PBEsol run on Ti2C in Fd-3m, Ge substituting for Ti, 1 in 32 finished: density of electronic states g(E) within roughly 0.4 eV on either side of the Fermi level = 0.542 states/eV per atom
PBEsol run on Na₂PtTe₂ in Cmc2₁, orthorhombic finished: transverse sound velocity v_t of the polycrystalline aggregate = 1.205 km s⁻¹, θ_D^el = 134.8 K
HISS run on C₂N₃Nb₃V₂ in P3m1, trigonal, neutral vacancy on the nitrogen sublattice (next to 6 Nb), 40 atoms/cell finished: density of electronic states g(E) within roughly 0.4 eV on either side of the Fermi level = 0.362 states/eV per atom
rVV10 run on Mo₃Se₆TaTe₂ in P6̄m2, hexagonal finished: formation energy = -0.5 eV atom⁻¹
PET-OMAD-S (machine-learned potential) run on Ag₂BaGaGe in P4/nmm, tetragonal, (100) slab, thickness t = 6.8 Å finished: surface formation energy = 0.7 J m⁻²
PBEsol run on LiRhSnZr in F4̄3m, cubic, palladium atom occupying a rhodium lattice site, 1/8 substitution finished: substitution energy E_sub = 1.1 eV
HSE06 run on BiCdCl₆K in P312, trigonal finished: atomic volume = 32 Å3/atom
PBEsol run on Cu₂InSc₂ in P4/mbm, tetragonal, (100) slab, thickness t = 10.7 Å finished: WF = 3.6 eV
PET-OMAD-S (machine-learned potential) run on MoTa₃W₄ in P4/mmm, tetragonal, (110) slab, thickness t = 6.8 Å finished: surface formation energy = 3.2 J m⁻²
WC run on HgPt, slab cut parallel to the (110) plane, ≈8-Å-thick layer finished: density of electronic states g(E) within roughly 0.2 eV on either side of the Fermi level = 0.346 states/eV per atom
PBEsol run on In₂Rh in Fm3̄m, cubic finished: atomic volume = 21 Å3/atom
HSE06 run on BK₂LiO₃ in P1, triclinic, nitrogen atom occupying an oxygen lattice site (site 3 of 3), 1/18 substitution finished: calculated max. energy gap near E_F = 3.101 eV, calculated E_LUMO − E_HOMO = 3.101 eV, net spin magnetisation per cell = 1 Bohr magnetons, maximum spin magnetic moment on a single atom = 0.479 Bohr magnetons